DFT results

| formula | space group | method | density of states at the Fermi level [per eV per atom] |
|---|---|---|---|
| Pd$_{2}$PtZn | #123 | DFT-r2SCAN | 0.50 |
| Ba$_{2}$AgGe$_{3}$ | #69 | DFT-r2SCAN | 0.17 |